Calculated properties

| Crystal | Space group | Functional | Result | experimental value |
|---|---|---|---|---|
| LiSbTeO6 | R3, rhombohedral | r2SCAN | elastic shear modulus 109 GPa; Young's modulus 256 GPa | - |
| 3R-CuYO2 | - | derived from the RPA on formation and cohesion (on r2SCAN's orbitals) | RPA formation energy per O atom -5.31 eV | - |
| HoFeO3 | Pnma | r2SCAN | ρ 8.06 g cm⁻³; E_hull (compound itself excluded from the hull) -4 meV per atom | density 7.96 g/cm³ (orthorhombic perovskite) |
| perovskite InBiO3 | Pna21, orthorhombic | the RPA on formation and cohesion (on r2SCAN's orbitals) | RPA cohesive energy 4.03 eV/atom | - |